{"formula": "AuCoNa2H6", "sg": "P-3m1, #164", "xc": "r2SCAN", "ΔE(VB1–VB2) [eV]": 0.00}
{"formula": "AuFrO2", "sg": "Cmcm, #63", "xc": "r²SCAN+rVV10", "ΔE(VB1–VB2) [eV]": 0.00}
{"formula": "CsKB2H8", "sg": "R-3m, #166", "xc": "r2SCAN", "ΔE(VB1–VB2) [eV]": 0.09}
{"formula": "AlGaAcH", "sg": "P3m1, #156", "xc": "r2SCAN", "ΔE(VB1–VB2) [eV]": 0.00}
{"formula": "Ba4PdRe2O12", "sg": "C2/m", "xc": "r2SCAN", "ΔE(VB1–VB2) [eV]": 0.03}
{"formula": "WMg2O5", "sg": "Cmcm, #63", "xc": "r2SCAN", "ΔE(VB1–VB2) [eV]": 0.25}
{"formula": "K2PbCl4", "sg": "Pbam", "xc": "r²SCAN+rVV10", "ΔE(VB1–VB2) [eV]": 0.32}
{"formula": "AgBSe2", "sg": "P2_1, #4", "xc": "r2SCAN", "ΔE(VB1–VB2) [eV]": 0.76}
{"formula": "Mg2Fr2Po3", "sg": "C2/m, #12", "xc": "r²SCAN+rVV10", "ΔE(VB1–VB2) [eV]": 0.40}
{"formula": "CdSiP2 (cadmium silicon phosphide)", "sg": "I-42d, #122", "xc": "r2SCAN", "ΔE(VB1–VB2) [eV]": 0.21}
{"formula": "SrLaBi2S6", "sg": "P21/c", "xc": "r²SCAN+rVV10", "ΔE(VB1–VB2) [eV]": 0.00}
{"formula": "AuZn2Na3O6", "sg": "C2/m, #12", "xc": "r2SCAN", "ΔE(VB1–VB2) [eV]": 0.00}
{"formula": "C20H18N2O2S2", "sg": "P-1, #2", "xc": "r²SCAN+rVV10", "ΔE(VB1–VB2) [eV]": 0.03}
{"formula": "RaIF", "sg": "P4/nmm", "xc": "r²SCAN+rVV10", "ΔE(VB1–VB2) [eV]": 0.00}
{"formula": "CuLa2SbS5", "sg": "Cmc2_1, #36", "xc": "r2SCAN", "ΔE(VB1–VB2) [eV]": 0.34}
{"formula": "AuRbI2Br", "sg": "C2/m, #12", "xc": "r²SCAN+rVV10", "ΔE(VB1–VB2) [eV]": 0.37}
{"formula": "Li2PbBeO4", "sg": "I-4", "xc": "r2SCAN", "ΔE(VB1–VB2) [eV]": 0.00}
{"formula": "PrLaGeCl2", "sg": "P3m1, #156", "xc": "r²SCAN+rVV10", "ΔE(VB1–VB2) [eV]": 0.00}
{"formula": "Li2CdZrSe4", "sg": "P2/m", "xc": "r2SCAN", "ΔE(VB1–VB2) [eV]": 0.23}
{"formula": "C6H5ClN2O2", "sg": "P-1, #2", "xc": "r²SCAN+rVV10", "ΔE(VB1–VB2) [eV]": 0.00}
{"formula": "ZrCs3F7", "sg": "Cm, #8", "xc": "r2SCAN", "ΔE(VB1–VB2) [eV]": 0.39}
{"formula": "RbH3As4O12", "sg": "P1, #1", "xc": "r2SCAN", "ΔE(VB1–VB2) [eV]": 0.03}
{"formula": "YRbCl4", "sg": "C2/c, #15", "xc": "r²SCAN+rVV10", "ΔE(VB1–VB2) [eV]": 0.07}
{"formula": "ZrSrTeO6", "sg": "P-31c, #163", "xc": "r2SCAN", "ΔE(VB1–VB2) [eV]": 0.00}